First-principles data

Within LDA, PtNi2 (Cmcm) is found to have a magnetic moment of 0.54 μB/atom. A (11-20) slab of trigonal TlCrOsO6 (P312) (t_film = 5.1 Å) was studied in HISS, where its magnetic moment equals 0.11 μB/atom. Within HSE06, a (100) film of CuFeSb (≈8 Å thick, Cu → Au substitution at the outermost Cu sites) is found to have a magnetic moment of 0.98 μB/atom. A (10-10) film of Y3PdAl3Si2 (≈12-Å-thick layer with the outermost Y substituted by Gd, indices in the ordered crystal's lattice basis) was studied in HSE06, where its magnetic moment equals 0.78 μB/atom. VS2 (Cmce) was studied in r2SCAN+D3(BJ), where its magnetic moment equals 0.32 μB/atom. Within HSE06, a (100) slab of tetragonal Co2PtNi (I4/mmm) (t_film = 7.2 Å) is found to have a magnetic moment of 1.38 μB/atom. Within BLYP, Co3Ag2Cu2 (I4mm) is found to have a magnetic moment of 0.66 μB/atom. Within HISS, a (11-20) slab of trigonal CoAs2O6 (P-31m) (t_film = 9.6 Å) (remark: not the ground state) is found to have a magnetic moment of 0.33 μB/atom.